Computed values

Ag3BiSe4 (I-42m); PBEsol (remark: without LO-TO splitting); highest phonon wavenumber at q = 0 (without LO–TO splitting): 176 cm^-1
rhombohedral BaSiF6 (R-3m), ε = +3% along [0001], all other strain components zero; HSE06; minimum optical phonon frequency ω_min at the Γ point (imaginary modes negative): 43.14 cm^-1
monoclinic SrC2 (C2/m); PBEsol; crystallographic density D_x: 3.308 g/cm3; mean distance to the closest neighbouring atom: 1.751 angstrom; a-axis length: 7.483 angstrom; b lattice parameter: 4.038 angstrom; unit cell dimension c: 7.778 angstrom; ∠(a, c) of the conventional cell: 107.5 deg [measured: SrC2 (I4/mmm): density 3.19 g/cm³ (pycnometry)]
tetragonal PtAu (P4/nmm), 2:2 superlattice; PBEsol; electron-phonon resistivity at 300 K: 10.3 μΩ-cm [measured: Au0.5Pt0.5 (alloy): resistivity 43.5 μΩ cm (quenched single-phase solid solution, approximate maximum near 50% Au)]
tetragonal HfNb3Ru2Zn2 (I4mm); HSE06 (remark: doubtful: the cell and its end members may not have kept one structure); energy of mixing ΔE_mix (reference states: Hf2RuZn and Nb2RuZn, both in space group P4/mmm): 43.83 meV/atom
orthorhombic YInTe2 (Amm2); LDA; ΔH_f: -0.99 eV per atom
tetragonal CaHfSb (P4/nmm); PBEsol; elastic stiffness coefficient c33: 116.2 GPa; elastic stiffness coefficient c44: 35.32 GPa; ħω_p (directional average): 2.893 eV; bare in-plane plasma frequency ω_p,ab: 3.480 eV; ⟨ρλ⟩ (orientational average): 29.74 10⁻¹⁶ Ω m²; ρ_0λ within the basal plane: 20.47 10⁻¹⁶ Ω m²
monoclinic Ba2LaZrO6 (C2/m), pressure: 4 GPa; PBEsol; cell volume per atom: 15.9 A^3/atom